Calculated properties

formula; symmetry; system; functional; remark; result; measured
BaSbAsO₆; P312; -; HSE06; -; calculated smallest direct gap 5.092 eV; -
Mg₈S₅Se₂Te; P3m1; -; rMS-RPBEl; doubtful: it includes the strain energy of another functional's geometry; formation energy -1.29 eV/atom; -
Nb₄W₅Mo intermetallic; P4/mmm; [100] axis strained uniaxially by -1.6%; PBEsol; -; "density of states within about 0.2 eV of the Fermi level 0.494 states/eV per atom; energy relative to the unstrained cell 4.964 meV/atom; uniaxial stress, positive in tension -5.835 GPa"; -
gold manganese telluride Au₄MnTe₄; I-42m; -; HSE06; -; "density of states within about 0.2 eV of the Fermi level 0.358 states/eV per atom; spin polarisation near the Fermi level 18.43 %; largest spin moment on one atom 4.534 μB"; -
SrPtGa6; P4/mmm; -; rSCAN; -; calculated band gap 0.00 eV; -
ZnCdHg₄S₂Se₄; Cm; -; PET-OMat-S (machine-learned potential); -; formation energy -0.34 eV/atom; -
tantalum nickel boride TaNiB; Cmcm; at 8 GPa; HSE12s; -; density of states within about 0.2 eV of the Fermi level 0.229 states/eV per atom; -
cobalt indium tin antimonide Co₂In₂SnSb; R3m; -; PBEsol; -; bulk modulus 102 GPa; -
barium gallium germanide Ba₃Ga₂Ge₂; Immm; at the lattice parameters of Ba₃Al₂Ge₂; r²SCAN; -; "density of states within about 0.2 eV of the Fermi level 0.333 states/eV per atom; shear modulus (Hill average) 23.06 GPa; Young's modulus (Hill average) 55.81 GPa; Poisson's ratio (Hill average) 0.210; longitudinal speed of sound in a polycrystal 3.494 km/s; transverse speed of sound in a polycrystal 2.116 km/s"; -
Fe4CoPd2Ni; I4/mmm; +2.4% biaxial strain in the (001) plane; EAM (force field); -; volume 12.6 Å³/atom; -
Na₂BeGeSb₂; P3m1; -; LDA; -; "shear modulus (Hill average) 18.07 GPa; Young's modulus (Hill average) 46.39 GPa; elastic constant C11 102.1 GPa; elastic constant C12 29.91 GPa; elastic constant C13 13.27 GPa"; -
MnCo₆Ga₆ intermetallic; Immm; -; PET-OMat-S (machine-learned potential); -; bulk modulus 115 GPa; -
In₅As₃S₃; Pmm2; -; TASK; -; electron effective mass 0.15 m_e; -
Hf₂NbAl intermetallic; Cmcm; -; r2SCAN+SOC; doubtful: it includes the strain energy of another functional's geometry; formation energy -0.25 eV/atom; -
thallium nickel aluminum fluoride TlNiAlF₆; P312; -; PBEsol; -; magnetic moment 0.22 μB/atom; -
cadmium tin oxide Cd₄SnO₅; R3m; at 8 GPa; PBEsol; -; calculated band gap 0.00 eV; -
Mn₂Mo₂Cr₃Ru intermetallic; Pmmm; at 6 GPa; WC; doubtful; magnetic moment 0.39 μB/atom; -
K7Ag5Sb4O16; P2; -; r²SCAN; doubtful; hole mass (harmonic mean over directions) 2.321 m_e; -
langasite-type Sr₃Fe₃Si₂NbO₁₄; -; ++− spin pattern; PBEsol; -; mean distance to the nearest neighbour 1.847 Å; -
lead tin zinc selenide PbSnZnSe₃; P3m1; -; LDA; -; calculated band gap 0.58 eV; -
cadmium titanium bromide CdTiBr₆; R-3; -; PET-OMAD-S (machine-learned potential); -; "shear modulus (Hill average) 14.31 GPa; Young's modulus (Hill average) 35.97 GPa; elastic constant C11 40.74 GPa; elastic constant C12 11.76 GPa; elastic constant C13 17.14 GPa; elastic constant C33 50.67 GPa"; -
barium strontium indium oxide BaSrIn₄O₈; Pm; at 8 GPa; HSE06; -; calculated smallest direct gap 4.055 eV; -
MoRh₂Ga intermetallic; I4/mmm; -; MACE-MPA-0 (machine-learned potential); -; "elastic constant C44 85.71 GPa; Poisson's ratio (Hill average) 0.345; longitudinal speed of sound in a polycrystal 5.774 km/s; transverse speed of sound in a polycrystal 2.809 km/s; elastic Debye temperature 386.0 K"; -
HfZrSn2O8; Pm; -; HSE06; -; calculated smallest direct gap 4.606 eV; -
SrNiPdInSi; Pma2; -; HLE17; -; calculated band gap 0.00 eV; -
Hg₃Zn₃S₄Se₂; P3m1; [11-20] axis strained uniaxially by +0.75%; r²SCAN; -; "energy relative to the unstrained cell 0.204 meV/atom; uniaxial stress, positive in tension 0.409 GPa"; -
Ca₂TeF₂; P-3m1; -; r²SCAN; -; "lowest optical phonon at the zone centre (negative if imaginary) 122.8 cm⁻¹; mean electronic relative permittivity 3.864; long-wavelength refractive index (mean over directions) 1.966"; -
magnesium cadmium mercury selenide MgCdHg₂Se₄; P-1; ε_biax = +1.2% in the (010) plane; PBEsol; -; "hole mass (harmonic mean over directions) 0.739 m_e; energy relative to the unstrained cell 0.831 meV/atom; mean in-plane stress, positive in tension 0.493 GPa"; -
lanthanum nickel copper silicide La₂Ni₄CuSi₃; P-4m2; ε_biax = -1.5% in the (110) plane; HSE06; -; density of states within about 0.2 eV of the Fermi level 0.420 states/eV per atom; -
magnesium nickel silicide Mg₂Ni₂Si₃; C2/m; [100] axis strained uniaxially by -2%; PBEsol; -; "density of states within about 0.2 eV of the Fermi level 0.295 states/eV per atom; energy relative to the unstrained cell 3.326 meV/atom; uniaxial stress, positive in tension -3.840 GPa"; -
NaHO; P4/nmm; -; rev-vdW-DF2; -; formation energy -1.40 eV/atom; NaHO (rhombic, Cmcm): formation enthalpy -425 kJ/mol (298 K)
C₁₂H₄I₄O₂S₄; P-1; -; r2SCAN+D3(BJ); -; longest distance from H to its first shell of neighbours 1.080 Å; -